Simulation summary

| Compound | Space group | Case | Method | Remark | Result |
|---|---|---|---|---|---|
| Nb3AsTe3 | P63/m | r2SCAN structure | LAK + Boltzmann transport with a constant relaxation time | the same calculation in r2SCAN missed its lab check on Hall coefficients for a constant mean free path; so anisotropic that a polycrystal's value can lie far from the mean | ordinary low-field Hall coefficient R_H for B ∥ a at 295 K (negative for electrons) -23.1 ×10⁻¹⁰ m³/C; normal Hall coefficient at 295 K in a weak magnetic field parallel to c (negative for n-type conduction) -25.9 ×10⁻¹⁰ m³/C; directionally averaged low-field Hall coefficient R_0 at T = 295 K -24.0 ×10⁻¹⁰ m³/C |
| SiF2* → SiF* + F* on Mo(110) already carrying 10.7 × 10¹⁴ O adatoms/cm² | - | 1.12 nm² surface supercell | harmonic transition-state theory on rev-vdW-DF2 | this method missed its lab check on clean surfaces' barriers; the layer has a lower arrangement that the search missed; the layer rearranges into a higher form than its reference, and a lower one may exist; any barrier to entering the layer is left out | common logarithm of the reaction probability per surface collision from the gas phase at 300 °C, layer blocking not included 0.0 |
| Si | - | point defect Ca_i, total magnetic moment 0 μB for q = +2 and 1 μB for q = +1 | HSE06 + one-dimensional multiphonon theory | from an extrapolated curve; other routes probably dominate; such values missed their lab check badly, and real capture can be far faster | electron trapping cross-section at 300 K, direct multiphonon mechanism, trap charge +2 before capture 6.8e-17 cm²; electron trapping cross-section at 150 K, direct multiphonon mechanism, trap charge +2 before capture 2.7e-17 cm²; electron trapping cross-section at 450 K, direct multiphonon mechanism, trap charge +2 before capture 1.8e-16 cm²; direct multiphonon electron capture coefficient at 300 K for the defect in charge state +2 1.4e-09 cm³/s; thermal activation energy of σ_n near 300 K, electron capture at q = +2 0.05 eV |
| reaction Mo(CO)(PH3)(g) + e⁻ → Mo(CO)⁺(g) + PH3(g) + 2e⁻ | - | - | r2SCAN-D4//ωB97X-D3(BJ) | not checked against measurements; a ground state's spin is unsure; the neutral has a lower form | 0 K thermochemical limit for the reaction 7.79 eV |
| amorphous InGaZnO4 (cooled at 3 K/ps) | - | O atom (bonded to 3 Ga at 1.84 to 1.89 Å), defect-free, quenched sample 7 | r2SCAN with semicore states | such values missed their lab check; a learned potential made the glass | ¹⁷O NMR quadrupolar coupling parameter C_Q 5.08 MHz |
| gas-phase reaction SnH3(NEtMe) → SnH3(NHMe) + C2H4 | - | - | r2SCAN-D4//PBE0-D3(BJ) | not checked against measurements | single-step enthalpy barrier at 298 K 242.6 kJ mol⁻¹ |
| amorphous In-Zn oxide (In:Zn = 1:1) | - | O atom (bonded to 2 In and 1 Zn; to 2 In and 2 Zn without the defect; 2.67 Å from the defect) at an O vacancy holding one H (charge +1; as H on metal; the missing O was bonded to 1 In and 3 Zn; nearest metals Zn at 1.9 Å, In at 1.9 Å, Zn at 2.1 Å, Zn at 2.6 Å and Zn at 3.3 Å) | HSE06 on r2SCAN geometries | such values missed their lab check; a learned potential made the glass | ¹⁷O NMR quadrupolar coupling parameter C_Q 4.35 MHz |
| α-cristobalite SiO2(101) with a surface OCH3 density of 4.9 nm⁻² | - | band of the umbrella of CH3 bonded to O (mixed with the antisymmetric deformation of CH3 bonded to O; 8 modes per cell), 1.6 nm² supercell | r2SCAN+rVV10 | such values missed their lab check in r2SCAN+rVV10 | lower end of the band's harmonic frequency range 1468 cm⁻¹; harmonic wavenumber of the highest mode in the band 1475 cm⁻¹ |
| clean Ru(0001) surface | - | bis(cyclopentadienyl)dihydridomolybdenum adsorbed, 1.01 nm² surface unit cell | r2SCAN+rVV10 | crowded by its periodic images; the adsorbed molecule has a nearly broken bond | shortest molybdenum–ruthenium distance, from the molecule to the surface 2.43 Å; shortest carbon–ruthenium distance, from the molecule to the surface 2.16 Å; shortest hydrogen–ruthenium distance, from the molecule to the surface 1.81 Å; maximum adsorption-induced Mo–C bond stretching in the molecule 106 %; net Bader charge of the adsorbed molecule -0.41 e |
| CO on Co(0001) | - | 0.85 nm² surface supercell | rev-vdW-DF2 | - | surface work function at 1.2 adsorbates/nm² 5.57 eV; average Bader charge per adsorbate at a coverage of 1.2 nm⁻² -0.48 e; surface work function at 4.7 adsorbates/nm² 6.35 eV; average Bader charge per adsorbate at a coverage of 4.7 nm⁻² -0.40 e; surface work function at 7.1 adsorbates/nm² 6.74 eV; average Bader charge per adsorbate at a coverage of 7.1 nm⁻² -0.39 e |
| (Sc, W) co-doped monoclinic Hf0.5Zr0.5O2 (P21/c) with 6.25% Sc and 3.12% W on the cation sites | - | zero stress, one Zr15Hf14Sc2WO64 special quasirandom structure (SQS) | r2SCAN | - | orientationally averaged static dielectric constant, clamped cell 19.4; smallest eigenvalue of the static ε_r tensor at zero strain change 15.8; intermediate principal component of the static permittivity tensor (clamped) 20.2; highest principal static relative permittivity at constant strain 22.2 |
| the gas-phase dissociative electron attachment e⁻ + SnMeF2 → SnMeF + F⁻ | - | - | r2SCAN-D4//ωB97X-D3(BJ) | not checked against measurements | 0 K thermochemical limit for the reaction 0.49 eV |